Crystal  Space group  Functional  Density of states within about 0.2 eV of the Fermi level [states/eV per atom]  Shear modulus (Hill average) [GPa]  Young's modulus (Hill average) [GPa]  Elastic constant C11 [GPa]  Elastic constant C12 [GPa]  Elastic constant C13 [GPa]
ordered Zr<sub>0.5</sub>Hf<sub>1.5</sub>AlC  P3m1  PBEsol  0.309  107.7  257.3  296.2  67.95  69.62